Computed values

Task: estimate the HSE06 result for Cu2LaSrAs2 (space group P-3m1).
Answer: density of states within about 0.2 eV of the Fermi energy 0.287 states/eV per atom

Task: estimate the HSE06 result for a (001) film of SrCuSn2 (about 9 Å thick, with Pb for the outermost Sn).
Answer: density of states within about 0.2 eV of the Fermi energy 0.366 states/eV per atom

Q: What does PBEsol give for a (100)-cut slab of GaIr2CaSi (thickness: approx. 8 Å, indexing: ordered cell, substitution: La for outermost Ca) (remark: doubtful)?
A: The density of states within about 0.2 eV of the Fermi energy is 0.416 states/eV per atom.

Q: What does HSE06 give for a (100)-oriented ZrPdAs2 surface (space group P4/nmm) (9.7 Å thick film)?
A: The density of states within about 0.2 eV of the Fermi energy is 0.364 states/eV per atom.

Q: What does r2SCAN give for a (11-20)-oriented La3As2S surface (space group P-3m1) (12.8 Å thick film) (remark: doubtful)?
A: The density of states within about 0.2 eV of the Fermi energy is 0.428 states/eV per atom.

Task: estimate the OFR2 result for DyOF (space group R-3m).
Answer: density of states within about 0.2 eV of the Fermi energy 2.177 states/eV per atom, spin polarisation near the Fermi level -100 % and maximum site-projected spin moment 4.792 Bohr magnetons

Q: What does BEEF-vdW give for a (10-10)-oriented NiHfGe surface (space group P63mc) (14.0 Å thick film)?
A: The density of states within about 0.2 eV of the Fermi energy is 0.482 states/eV per atom.

Q: What does HSE06 give for a (110)-oriented Au3Pt surface (space group Pmmm) (9.3 Å thick film)?
A: The density of states within about 0.2 eV of the Fermi energy is 0.298 states/eV per atom.

Q: What does PBEsol give for the (010) surface of Ca2PtAu (space group P21/m) (8.8 Å film) (remark: doubtful)?
A: The density of states within about 0.2 eV of the Fermi energy is 0.428 states/eV per atom.

Q: What does HSE06 give for a (110)-oriented NiCoAs surface (space group F-43m) (5.7 Å thick film)?
A: The density of states within about 0.2 eV of the Fermi energy is 0.305 states/eV per atom.

Task: estimate the HSE06 result for a (001)-cut slab of Al4NiSc2Si2 (thickness: approx. 9 Å, indexing: ordered cell, substitution: Hf for outermost Sc).
Answer: density of states within about 0.2 eV of the Fermi energy 0.373 states/eV per atom

Task: estimate the HSE12s result for the (001) surface of MgV5Ru6 (space group Immm) (12.6 Å film).
Answer: density of states within about 0.2 eV of the Fermi energy 0.587 states/eV per atom

Q: What does HSE12 give for a (001)-cut slab of SnPd2Ca (thickness: approx. 11 Å, indexing: ordered cell, substitution: Sr for outermost Ca)?
A: The density of states within about 0.2 eV of the Fermi energy is 0.269 states/eV per atom.

Q: What does HSE06 give for ordered Sn0.5Ge0.5 (space group P63/mmc)?
A: The density of states within about 0.2 eV of the Fermi energy is 0.011 states/eV per atom.

Task: estimate the r²SCAN+SOC result for a (110)-oriented LaBa3S4 surface (space group P2/c) (11.1 Å thick film).
Answer: density of states within about 0.2 eV of the Fermi energy 0.311 states/eV per atom

Task: estimate the r²SCAN+rVV10 result for a (100)-oriented Ni2PtFe surface (space group I-4m2) (5.4 Å thick film).
Answer: density of states within about 0.2 eV of the Fermi energy 0.933 states/eV per atom, spin polarisation near the Fermi level -69.79 % and maximum site-projected spin moment 3.425 Bohr magnetons

Task: estimate the WC result for a (110)-oriented Zn3LaCa2 surface (space group P4/mmm) (10.2 Å thick film).
Answer: density of states within about 0.2 eV of the Fermi energy 0.863 states/eV per atom

Q: What does SOGGA give for a (11-20)-oriented TiHfN surface (space group P3m1) (9.3 Å thick film)?
A: The density of states within about 0.2 eV of the Fermi energy is 0.824 states/eV per atom.

Q: What does r2SCAN give for a (101) film of Nb5Al3 (about 11 Å thick, with Zr for the outermost Nb)?
A: The density of states within about 0.2 eV of the Fermi energy is 0.813 states/eV per atom.

Q: What does r2SCAN give for SnAu2Sr3 (space group P4/mmm)?
A: The density of states within about 0.2 eV of the Fermi energy is 0.531 states/eV per atom.

Q: What does HISS give for a (101)-oriented AlAg4La5 surface (space group P4/mmm) (11.0 Å thick film)?
A: The density of states within about 0.2 eV of the Fermi energy is 0.677 states/eV per atom.

Q: What does PBEsol give for a (10-11)-oriented Pd3S2 surface (space group R32) (8.7 Å thick film)?
A: The density of states within about 0.2 eV of the Fermi energy is 0.428 states/eV per atom.

Task: estimate the LDA result for KCuFCl2 (space group I4/mcm).
Answer: density of states within about 0.2 eV of the Fermi energy 0.222 states/eV per atom

Q: What does TM give for a (11-20)-oriented PdSrP surface (space group P63/mmc) (6.1 Å thick film)?
A: The density of states within about 0.2 eV of the Fermi energy is 0.928 states/eV per atom.

Task: estimate the HISS result for a (010)-oriented In2AgBa2 surface (space group C2/m) (10.4 Å thick film).
Answer: density of states within about 0.2 eV of the Fermi energy 0.589 states/eV per atom

Q: What does r2SCAN give for a (11-20)-oriented ZnHf2N surface (space group R-3m) (8.0 Å thick film)?
A: The density of states within about 0.2 eV of the Fermi energy is 0.502 states/eV per atom.

Task: estimate the LDA result for a (001)-cut slab of NiWSi (~10 Å thick, indexed on the ordered crystal's axes).
Answer: density of states within about 0.2 eV of the Fermi energy 0.606 states/eV per atom

Q: What does r2SCAN give for a (001)-oriented Ta2Hf2C3 surface (space group C2/m) (10.6 Å thick film)?
A: The density of states within about 0.2 eV of the Fermi energy is 0.436 states/eV per atom.

Task: estimate the rev-vdW-DF2 result for the (100) surface of LaIr2GaGe (space group P4/nmm) (10.5 Å film).
Answer: density of states within about 0.2 eV of the Fermi energy 0.598 states/eV per atom

Task: estimate the rev-vdW-DF2 result for the (11-20) surface of Hf6CN2 (space group P-31m) (5.6 Å film).
Answer: density of states within about 0.2 eV of the Fermi energy 1.111 states/eV per atom

Q: What does vdW-DF3-opt2 give for a (10-10)-oriented CuAg3 surface (space group R-3m) (8.1 Å thick film)?
A: The density of states within about 0.2 eV of the Fermi energy is 0.309 states/eV per atom.

Task: estimate the HSE12s result for the (110) surface of LaScZn2 (space group P4/mmm) (9.7 Å film) (remark: doubtful).
Answer: density of states within about 0.2 eV of the Fermi energy 0.829 states/eV per atom